At the DD-RSH-CAM with spin-orbit coupling level, Sn3BaO4 [P-62c] shows a calculated DD-RSH-CAM direct–fundamental gap difference E_g,dir − E_g of 0.00 eV.
At the DD-RSH-CAM with spin-orbit coupling level, AuSiP [R3m] shows a calculated DD-RSH-CAM direct–fundamental gap difference E_g,dir − E_g of 0.22 eV.
According to DD-RSH-CAM with spin-orbit coupling, CdAlSbS [Cc] has a calculated DD-RSH-CAM direct–fundamental gap difference E_g,dir − E_g of 0.14 eV.
According to DD-RSH-CAM, Sc3BO6 [Cmc21] has a calculated DD-RSH-CAM direct–fundamental gap difference E_g,dir − E_g of 0.03 eV.
According to DD-RSH-CAM with spin-orbit coupling, LiTaTeO6 [R3] has a calculated DD-RSH-CAM direct–fundamental gap difference E_g,dir − E_g of 0.31 eV.
According to DD-RSH-CAM with spin-orbit coupling, AgLaOTe [P4/nmm] has a calculated DD-RSH-CAM direct–fundamental gap difference E_g,dir − E_g of 0.00 eV.
According to DD-RSH-CAM, Al2C3N6 [R-3c] has a calculated DD-RSH-CAM direct–fundamental gap difference E_g,dir − E_g of 0.02 eV.
At the DD-RSH-CAM with spin-orbit coupling level, AlLuO3 [Pnma] shows a calculated DD-RSH-CAM direct–fundamental gap difference E_g,dir − E_g of 0.00 eV.
According to DD-RSH-CAM with spin-orbit coupling, Hf2CN4 [P-3m1] has a calculated DD-RSH-CAM direct–fundamental gap difference E_g,dir − E_g of 0.32 eV.
At the DD-RSH-CAM level, CaB2C6 [Amm2] shows a calculated DD-RSH-CAM direct–fundamental gap difference E_g,dir − E_g of 0.00 eV.
At the DD-RSH-CAM with spin-orbit coupling level, Cu2BaGeSe4 [P3121] shows a calculated DD-RSH-CAM direct–fundamental gap difference E_g,dir − E_g of 0.14 eV.
According to DD-RSH-CAM with spin-orbit coupling, ZrCa2O4 [C2/m] has a calculated DD-RSH-CAM direct–fundamental gap difference E_g,dir − E_g of 0.00 eV.
According to DD-RSH-CAM with spin-orbit coupling, Ca2Ge3O8 [C2/m] has a calculated DD-RSH-CAM direct–fundamental gap difference E_g,dir − E_g of 0.31 eV.
According to DD-RSH-CAM with spin-orbit coupling, AlTlF4 [P4/mmm] has a calculated DD-RSH-CAM direct–fundamental gap difference E_g,dir − E_g of 0.09 eV.
At the DD-RSH-CAM with spin-orbit coupling level, CdTlLiSe3 [Cm] shows a calculated DD-RSH-CAM direct–fundamental gap difference E_g,dir − E_g of 0.00 eV.
At the DD-RSH-CAM with spin-orbit coupling level, ZrHfSrBaO6 [F-43m] shows a calculated DD-RSH-CAM direct–fundamental gap difference E_g,dir − E_g of 0.00 eV.
At the DD-RSH-CAM with spin-orbit coupling level, AlInSrTe4 [P4/nbm] shows a calculated DD-RSH-CAM direct–fundamental gap difference E_g,dir − E_g of 0.18 eV.
According to DD-RSH-CAM with spin-orbit coupling, VNbO5 [Pnma] has a calculated DD-RSH-CAM direct–fundamental gap difference E_g,dir − E_g of 0.03 eV.
At the DD-RSH-CAM with spin-orbit coupling level, Mg3SeS2 [Cc] shows a calculated DD-RSH-CAM direct–fundamental gap difference E_g,dir − E_g of 0.00 eV.
At the DD-RSH-CAM with spin-orbit coupling level, Ga4Ba3O9 [P-1] shows a calculated DD-RSH-CAM direct–fundamental gap difference E_g,dir − E_g of 0.06 eV.
At the DD-RSH-CAM with spin-orbit coupling level, Hg2SiSe4 [I-42m] shows a calculated DD-RSH-CAM direct–fundamental gap difference E_g,dir − E_g of 0.00 eV.
At the DD-RSH-CAM with spin-orbit coupling level, NbBi3O7 [P-1] shows a calculated DD-RSH-CAM direct–fundamental gap difference E_g,dir − E_g of 0.12 eV.
At the DD-RSH-CAM with spin-orbit coupling level, Sr4OF6 [P42/nmc] shows a calculated DD-RSH-CAM direct–fundamental gap difference E_g,dir − E_g of 0.00 eV.
At the DD-RSH-CAM level, olivine-type Al2BeO4 shows a calculated DD-RSH-CAM direct–fundamental gap difference E_g,dir − E_g of 0.00 eV.